DFT results

NbS (space group P63/mmc), started as wurtzite
functional: RPA@r2SCAN
remark: doubtful: it includes the strain energy of another functional's geometry
formation energy: -0.6 eV/atom